DFT results

## an In vacancy with added 3 H near the interface of amorphous HfO2 on amorphous In3GaZn2O8, 3.2 Å into the amorphous In3GaZn2O8 from interface 1
HISS results
remark: one site in one model; shallow levels aren't counted
energetically favored charge state with the Fermi level at the top of the valence band of amorphous In₃GaZn₂O₈: 2 e
defect charge state with the Fermi level at the conduction band edge of amorphous In₃GaZn₂O₈: 0.00 e

## O vacancy in the vicinity of the a-In₃GaZn₂O₈/a-Al₂O₃ interface, in the amorphous In₃GaZn₂O₈, 0.4 Å away from interface 1
TASK results
remark: one site in one model; shallow levels aren't counted; a lower structure may be missing
energetically favored charge state with the Fermi level at the top of the valence band of amorphous In₃GaZn₂O₈: 2 e
defect charge state with the Fermi level at the conduction band edge of amorphous In₃GaZn₂O₈: 0.00 e